Computed values

Task: estimate the HSE12s+SOC result for a (110) slab of Ti₃RhZn₂ (space group P4mm) (8.8 Å film).
Answer: work function 4.63 eV

Q: What does BEEF-vdW give for a (112̄0) slab of Zr₃NbC₂N₂ (space group R3̄m) (4.8 Å film)?
A: The work function is 3.48 eV.

Task: estimate the PET-OMat-S (machine-learned potential) result for Zn3Al3As2PS3 (space group Cm).
Answer: shear modulus (Hill average) 37.49 GPa, Young's modulus (Hill average) 94.84 GPa, highest zone-centre vibration of the computed cell 431.1 cm⁻¹, energy of mixing from ZnAlAsS and ZnAlPS in the R3m structure -0.083 meV/atom, Poisson's ratio (Hill average) 0.265 and longitudinal speed of sound in a polycrystal 5.727 km/s

Task: estimate the r2SCAN+SOC result for the V(Ge)× defect (next to 3 Si and 1 Sn) in Si₇Ge₃Sn₄ (space group P1) (28-atom cell, from the pure elements) (remark: doubtful: it includes the strain energy of another functional's geometry).
Answer: formation energy 1.31 eV

Q: What does PBEsol give for Pb substituting for Ag (site 2 of 3) in Ag2Cu (space group P-3m1) (1 in 24) (remark: doubtful)?
A: The substitution energy is 0.63 eV.

Q: What does TM give for the Cs(Rb) defect in cubic Rb₂PdI₆ (1 in 8) (remark: doubtful: it includes the strain energy of another functional's geometry)?
A: The substitution energy is -0.25 eV.

Task: estimate the PBEsol result for Pd₃MnPtNi₇ (space group Pmm2).
Answer: theoretical band gap 0.00 eV

Q: What does r2SCAN give for SrCaRu₂Pb₄O₁₂ (space group P1̄)?
A: The density of states within about 0.4 eV of the Fermi level is 0.211 states/eV per atom, the spin polarisation near the Fermi level is 72.54 %, the largest spin moment on one atom is 1.627 μB and the energy of mixing from SrRuPb2O6 and CaRuPb2O6 in the P21/c structure is 7.191 meV/atom.

Task: estimate the HSE06 result for a (010) slab of K₂BeO₂ (space group P2₁/c) (8.6 Å film).
Answer: electron affinity 1.21 eV

Q: What does HSE06@PBE give for a neutral Mg interstitial in MgZnO2 (space group Pmc21) (32-atom cell)?
A: The theoretical widest gap near the Fermi level is 2.427 eV and the theoretical gap between filled and empty levels is 2.427 eV.
Experiment gives Mg0.5Zn0.5O (alloy) a band gap of 4.5 eV (film).

Task: estimate the PBEsol result for a (110) slab of Y₄Au₅In (space group P4/mmm) (5.0 Å film).
Answer: surface energy 0.95 J/m2

Task: estimate the HSE06 result for the F(O) defect in SrLa₂RuO₆ (space group R3̄) (1 in 24).
Answer: theoretical widest gap near the Fermi level 1.663 eV, theoretical gap between filled and empty levels 1.663 eV, net spin moment of the cell 7 μB and largest spin moment on one atom 1.397 μB

Q: What does PBEsol give for a (112̄0) slab of AuInSn₂ (space group R3m) (8.7 Å film)?
A: The theoretical band gap is 0.00 eV.

Q: What does vdW-DF3-opt1 give for the (010) surface of Zr2Ta3Si4 (space group P21/c) (3.4 Å film)?
A: The work function is 4.14 eV.

Task: estimate the rev-vdW-DF2 result for a (0001) slab of Pt₃Ag₂ (space group R3̄m) (11.7 Å film) (remark: doubtful: it includes the strain energy of another functional's geometry).
Answer: surface energy 1.50 J/m2

Task: estimate the HSE06 result for the V(La)× defect in LaPd₄Al (space group Cmmm) (36-atom cell).
Answer: density of states within about 0.4 eV of the Fermi level 0.267 states/eV per atom

Q: What does HSE06 give for the Pb(Al) defect (4-fold site) in Ca₂Al₂O₅ (space group Fmmm) (1 in 8)?
A: The lattice constant a is 7.510 Å, the lattice constant b is 7.593 Å, the lattice constant c is 14.76 Å, the mean distance from the doped site to its 4 nearest neighbours is 2.161 Å and the change in volume per atom is 2.693 %.

Q: What does HSE06 give for Hf3ZnGa3 (space group C2/m)?
A: The density of states within about 0.4 eV of the Fermi level is 0.366 states/eV per atom.

Task: estimate the HSE03 result for a (110) slab of BeOsSi (space group I4mm) (10.5 Å film) (remark: doubtful: the k-mesh, or the interpolation on it, may be too coarse).
Answer: work function 4.62 eV

Q: What does SevenNet-0+D3(BJ) (machine-learned potential) give for YLuO₃ (space group R3c)?
A: The bulk modulus is 148 GPa.

Task: estimate the r2SCAN result for the V(Cu)× defect in khatyrkite (Al₂Cu) (24-atom cell).
Answer: mean outward shift of the defect site's first shell of neighbours -0.049 Å and largest shift of a host atom 0.090 Å

Q: What does mBEEF give for Zr₅TiN₆ (space group C2/m)?
A: The density of states within about 0.4 eV of the Fermi level is 0.379 states/eV per atom.

Q: What does r2SCAN give for Sc2NiIn (space group P4/mmm)?
A: The density of states within about 0.2 eV of the Fermi level is 0.578 states/eV per atom and the mean Fermi velocity is 4.612 10⁵ m/s.

Task: estimate the BEEF-vdW result for the Cd(Cu) defect in Hf₃Co₂Cu (space group P4/mmm) (1 in 4).
Answer: density of states within about 0.4 eV of the Fermi level 0.906 states/eV per atom, spin polarisation near the Fermi level 6.22 %, net spin moment of the cell 5.35 μB and largest spin moment on one atom 1.066 μB

Q: What does r2SCAN give for the Cu(Cd) defect (site 6 of 7) in Cd₇S₂Te₅ (space group R3m) (1 in 21)?
A: The lattice constant a is 4.463 Å, the lattice constant c is 77.15 Å, the mean distance from the doped site to its 4 nearest neighbours is 2.513 Å and the change in volume per atom is -1.796 %.

Q: What does PBEsol give for W₂MoVO₈ (space group Cmm2)?
A: The volume is 10.6 Å³/atom.

Task: estimate the HISS result for Ba2Sr2Ge2AsSe7 (space group P1) (far pair) (remark: doubtful: it includes the strain energy of another functional's geometry).
Answer: interaction energy of the pair (negative for attraction) -0.180 eV

Task: estimate the MACE-MPA-0 (machine-learned potential) result for the V(As)× defect (site 2 of 3) in Al₈P₂As₃Sb₃ (space group Cm) (32-atom cell, from the pure elements).
Answer: formation energy 3.31 eV

Task: estimate the HSE06 result for Ba₃W₂O₉ (space group R3̄c).
Answer: theoretical widest gap near the Fermi level 5.028 eV and theoretical gap between filled and empty levels 5.028 eV

Q: What does PET-OMat-S (machine-learned potential) give for the In(Ru) defect in RuIrCo (space group I4mm) (1 in 9)?
A: The substitution energy is 0.54 eV.

Q: What does r2SCAN+SOC give for a (100) slab of BaMg₂AuAg (space group I4mm) (8.9 Å film)?
A: The density of states within about 0.2 eV of the Fermi level is 0.561 states/eV per atom.

Q: What does r2SCAN+rVV10 give for PbSnS₂ (space group P2₁/c)?
A: The formation energy is -0.66 eV/atom.